First-principles data

harmonic transition-state theory on rev-vdW-DF2 run on reaction Al(iPr-amd)Cl* → Al(iPr-amd)* + Cl* on Al/Cu-terminated η2-CuAl(001) (axes b < c < a), iPr-amd: N,N'-diisopropylacetamidinate (remark: this method missed its lab check on barriers) finished: log10 of the forward rate constant in s⁻¹ (200 °C) = 3.9, log10 of the forward rate constant in s⁻¹ (300 °C) = 5.8, log10 of the forward rate constant in s⁻¹ (400 °C) = 7.1, log10 of the backward rate constant in s⁻¹ (300 °C, per site at unit coverages) = 10.0